Calculated properties

Compound & Symmetry & System & Theory & Remark & top zone-centre optical mode [cm^-1] \\
\hline
ScTiFe$_2$C & P4/mmm, #123 & - & PBEsol & without LO-TO splitting & 741 \\
C3H20N4O10 & Fmm2 & at 3 GPa & r2SCAN+D3(BJ) & without LO-TO splitting & 3526 \\